DFT results

Calculations on Zr6FeGe2 (zirconium iron germanide) (P-62m) with DFT (r2SCAN) yield a K_0 of 112 GPa. With r²SCAN+rVV10, we obtain for Mg5Te4Se (P3m1) a K_0 of 40 GPa.